With transition-state theory on r2SCAN+rVV10, we obtain for the reaction thiophene → C4H4S* (with its ring open) on bare W(110) slab (A = 1.13 nm², P = 10 Pa) (remark: this method missed its lab check on sticking probabilities; the saddle may be that of another motion) an Arrhenius activation energy of the reaction from the adsorbed state at 250 °C of 0.07 eV, a lg(A/s⁻¹) for the forward reaction of the adsorbed reactant, T = 250 °C of 12.7, a log10(k/s⁻¹) from the adsorbed state at 250 °C of 12.0, a log10 of the reverse rate constant in s⁻¹ at 250 °C of -3.8 and a log10 of the reactive sticking probability at 250 °C of 0.0. With transition-state theory on rev-vdW-DF2//r2SCAN+rVV10, we obtain for the reaction O-H* + HfCl4 → O-HfCl3* + HCl at a full inhibitor layer of trimethoxy(propyl)silane (bound by Si(nPr)(OMe)3 + H* → SiC5H13O2* + CH4O; 1.8 per nm²) on TiN(111), with a full layer of O in the places of the next N, and H on one O in three (1.62 nm² cell, gas at 10 Pa) (remark: not checked against measurements; an unconfirmed saddle; with estimated vibrations) an Arrhenius activation energy of the reaction from the adsorbed state at 250 °C of 0.72 eV, a log10(k/s⁻¹) from the adsorbed state at 250 °C of 4.0 and a log10 of the reactive sticking probability at 250 °C of -8.8. With transition-state theory on optB88-vdW//r2SCAN+rVV10, we obtain for the reaction [CH3O3S]* + MoO2Cl2 → Cl* + [CH3O3S]MoO2Cl at a full inhibitor layer of methanesulfonic acid (bound by MeSO3H + OH* → CH3SO3* + H2O; 3.4 per nm²) on a-SiO₂ slab with 4.1 surface OH per nm² (A = 1.45 nm², P = 10 Pa) (remark: not checked against measurements; an unconfirmed saddle; one patch of a glass that a learned potential made; the slab has a lower form; with estimated vibrations) an Arrhenius activation energy of the reaction from the adsorbed state at 400 °C of 1.61 eV, a log10(k/s⁻¹) from the adsorbed state at 400 °C of 0.3, a log10 of the reverse rate constant in s⁻¹ at 400 °C of 5.6 and a log10 of the reactive sticking probability at 400 °C of -12.0. With transition-state theory on optB88-vdW//r2SCAN+rVV10, we obtain for the reaction N-H* + Ru(cymene)(chd) → N-Ru(cymene)(chd·H)* (Ru(cymene)(chd) = (1,3-cyclohexadiene)(p-cymene)ruthenium) at a full inhibitor layer of acetic acid (bound by AcOH + NH2* → C2H3O2* + NH3; 4.3 per nm²) on amorphous Si₃N₄ with 4.3 NH₂ and 4.3 NH per 100 Å² of surface (A = 1.16 nm², P = 10 Pa) (remark: not checked against measurements; a spectator ligand has slipped on or left its metal; its edge-sharing tetrahedra may be unusually reactive; one patch of a glass that a learned potential made; the slab has a lower form; with estimated vibrations) an Arrhenius activation energy of the reaction from the adsorbed state at 250 °C of 2.79 eV, a log10(k/s⁻¹) from the adsorbed state at 250 °C of -12.6, a log10 of the reverse rate constant in s⁻¹ at 250 °C of 5.7 and a log10(forward TOF / s⁻¹) at 250 °C, without the back reaction of -16.7. Calculations on the reaction O-H* + HfCl4 → O-HfCl3* + HCl at a full inhibitor layer of butylamine (bound by BuNH2 + OH* → C4H10N* + H2O; 4.2 per nm²), less one molecule per cell, on a-HfO₂ slab with 6.7 surface OH per nm² (A = 1.19 nm², P = 10 Pa) with transition-state theory on optB88-vdW//r2SCAN+rVV10 (remark: not checked against measurements; an unconfirmed saddle; one patch of a glass that a learned potential made; with estimated vibrations) yield an Arrhenius activation energy of the reaction from the adsorbed state at 250 °C of 1.00 eV, a log10(k/s⁻¹) from the adsorbed state at 250 °C of 3.5, a log10 of the reverse rate constant in s⁻¹ at 250 °C of 11.8 and a log10 of the reactive sticking probability at 250 °C of 0.0. Calculations on the reaction [C6H5N]H* + MoO2Cl2 → [C6H5N]MoO2Cl* + HCl at a full inhibitor layer of aniline (bound by aniline → C6H6N* + ½ H2; 2.6 per nm²) on bare Mo(110) (1.54 nm² cell, gas at 10 Pa) with transition-state theory on r2SCAN+rVV10 (remark: not checked against measurements; the adsorbed precursor is ionized, so this holds only at about one per cell; with estimated vibrations) yield an Arrhenius activation energy of the reaction from the adsorbed state at 400 °C of 1.57 eV, a lg(A/s⁻¹) for the forward reaction of the adsorbed reactant, T = 400 °C of 11.5 and a log10(k/s⁻¹) from the adsorbed state at 400 °C of -0.3. Calculations on the reaction AlEt3 → C6H14Al* + H* (by C-H scission; AlEt3 = triethylaluminium) on bare Cu(111) slab (A = 0.88 nm², P = 10 Pa) with transition-state theory on r2SCAN+rVV10 (remark: this method missed its lab check on sticking probabilities; crowded by its periodic images) yield an Arrhenius activation energy of the reaction from the adsorbed state at 250 °C of 0.84 eV, a lg(A/s⁻¹) for the forward reaction of the adsorbed reactant, T = 250 °C of 13.3, a log10(k/s⁻¹) from the adsorbed state at 250 °C of 5.3, a log10 of the reverse rate constant in s⁻¹ at 250 °C of 6.5 and a log10 of the reactive sticking probability at 250 °C of -0.1. With transition-state theory on rev-vdW-DF2//r2SCAN+rVV10, we obtain for the reaction [C2H3O2]* + MoCl5 → Cl* + [C2H3O2]MoCl4* at a full inhibitor layer of acetic acid (bound by AcOH → C2H3O2* + ½ H2; 7.2 per nm²) on bare Pt(111) (1.67 nm² cell, gas at 10 Pa) (remark: not checked against measurements; an unconfirmed saddle; each molecule is taken to wait as the bound ion; the adsorbed precursor is ionized, so this holds only at about one per cell; with estimated vibrations) an Arrhenius activation energy of the reaction from the adsorbed state at 400 °C of 2.78 eV and a log10(k/s⁻¹) from the adsorbed state at 400 °C of -8.9. Calculations on the reaction [C6H5S]* + MoO2Cl2 → Cl* + [C6H5S]MoO2Cl at a full inhibitor layer of benzenethiol (bound by PhSH + OH* → C6H5S* + H2O; 2.7 per nm²) on amorphous Al2O3 with 7.2 OH per nm² (1.11 nm² cell, gas at 10 Pa) with transition-state theory on rev-vdW-DF2//r2SCAN+rVV10 (remark: not checked against measurements; from a constrained structure, not a true saddle; one patch of a glass that a learned potential made; the slab has a lower form; with estimated vibrations) yield an Arrhenius activation energy of the reaction from the adsorbed state at 400 °C of 0.29 eV, a log10(k/s⁻¹) from the adsorbed state at 400 °C of 11.0, a log10 of the reverse rate constant in s⁻¹ at 400 °C of 9.2 and a log10 of the reactive sticking probability at 400 °C of -0.2. Calculations on the reaction Mo(PhEt)2 → Mo(PhEt)* + PhEt (Mo(PhEt)2 = bis(ethylbenzene)molybdenum) on hydroxylated m-ZrO₂(1̄11), bridging OH coverage 4.5 nm⁻² (A = 1.33 nm², P = 10 Pa) with transition-state theory on HSE06-D3(BJ)//r2SCAN+rVV10 (remark: r2SCAN+rVV10 missed its lab check on sticking probabilities; a higher saddle may lie on the way; a lower path may exist; an upper limit) yield an Arrhenius activation energy of the reaction from the adsorbed state at 250 °C of 1.64 eV, a log10(k/s⁻¹) from the adsorbed state at 250 °C of -2.2 and a log10 of the reactive sticking probability at 250 °C of -8.1. Calculations on the reaction RuO4 → RuO3* + O* at a full inhibitor layer of 3-hexyne (bound by hexyne → C6H9* + ½ H2; 3.2 per nm²) on bare Ru(0001) (1.57 nm² cell, gas at 10 Pa) with transition-state theory on r2SCAN+rVV10 (remark: not checked against measurements; from a constrained structure, not a true saddle; the adsorbed precursor is ionized, so this holds only at about one per cell; the top may be a constrained point on the way into the layer; with estimated vibrations) yield an Arrhenius activation energy of the reaction from the adsorbed state at 250 °C of 0.05 eV, a lg(A/s⁻¹) for the forward reaction of the adsorbed reactant, T = 250 °C of 11.7 and a log10(k/s⁻¹) from the adsorbed state at 250 °C of 11.1. With transition-state theory on HSE06-D3(BJ)//r2SCAN+rVV10, we obtain for the reaction O-H* + HfCpCl3 → O-Hf(C5H5)Cl2* + HCl (HfCpCl3 = trichloro(cyclopentadienyl)hafnium) on amorphous MoO3 with 4.1 OH per nm² (a model of molybdenum's native oxide) (1.46 nm² cell, gas at 10 Pa) (remark: r2SCAN+rVV10 missed its lab check on sticking probabilities; one patch of a glass that a learned potential made) an Arrhenius activation energy of the reaction from the adsorbed state at 250 °C of 0.40 eV, a log10(k/s⁻¹) from the adsorbed state at 250 °C of 8.6, a log10 of the reverse rate constant in s⁻¹ at 250 °C of 12.2 and a log10 of the reactive sticking probability at 250 °C of -3.4. With transition-state theory on HSE06-D3(BJ)//r2SCAN+rVV10, we obtain for the reaction C3H9Si* + H2 → C3H10Si + H* at a full inhibitor layer of (dimethylamino)trimethylsilane (bound by SiMe3(NMe2) + H* → SiC3H9* + C2H7N; 2.7 per nm²) on amorphous WO₃ with 4.1 OH/nm² (model of the native oxide on W) (A = 1.46 nm², P = 10 Pa) (remark: r2SCAN+rVV10 missed its lab check on layers' densities and losses; a higher saddle may lie on the way; one patch of a glass that a learned potential made) an Arrhenius activation energy of the reaction from the adsorbed state at 250 °C of 2.32 eV, a log10(k/s⁻¹) from the adsorbed state at 250 °C of -11.3, a log10 of the reverse rate constant in s⁻¹ at 250 °C of 1.7 and a log10 of the reactive sticking probability at 250 °C of -24.1. With transition-state theory on HSE06-D3(BJ)//r2SCAN+rVV10, we obtain for the reaction O-H* + Ru(cymene)(chd) → O-Ru(cymene)(chd·H)* (Ru(cymene)(chd) = (1,3-cyclohexadiene)(p-cymene)ruthenium) on amorphous TiO2 with 4.1 OH per nm² (1.46 nm² cell, gas at 10 Pa) (remark: r2SCAN+rVV10 missed its lab check on sticking probabilities; a lower path may exist; one patch of a glass that a learned potential made) an Arrhenius activation energy of the reaction from the adsorbed state at 250 °C of 0.38 eV, a log10(k/s⁻¹) from the adsorbed state at 250 °C of 8.0, a log10 of the reverse rate constant in s⁻¹ at 250 °C of 6.4 and a log10(forward TOF / s⁻¹) at 250 °C, without the back reaction of 4.1. With transition-state theory on rev-vdW-DF2//r2SCAN+rVV10, we obtain for the reaction N-H* + SiMe3(NMe2) → N-SiMe3* + HNMe2 (SiMe3(NMe2) = (dimethylamino)trimethylsilane) on AlN(0001), with NH2 on three in four of the top Al atoms and NH3 on the rest (1.00 nm² cell, gas at 10 Pa) (remark: this method missed its lab check on sticking probabilities; a lower path may exist; the polar slab has an unscreened field) an Arrhenius activation energy of the reaction from the adsorbed state at 250 °C of 2.66 eV, a log10(k/s⁻¹) from the adsorbed state at 250 °C of -15.7, a log10 of the reverse rate constant in s⁻¹ at 250 °C of -7.6 and a log10 of the reactive sticking probability at 250 °C of -28.8.